Calculated properties

According to HISS, Zn on Al's site near the interface of amorphous Al2O3 on amorphous InGaZnO4 (2.0 Å into the amorphous Al2O3 from interface 2, at a site bonded to 4 O) (remark: one site in one model; shallow levels aren't counted) has a stable charge state at the VBM of amorphous InGaZnO₄ of 1 e and a most stable charge state when EF lies at the CBM of a-InGaZnO₄ of -1 e.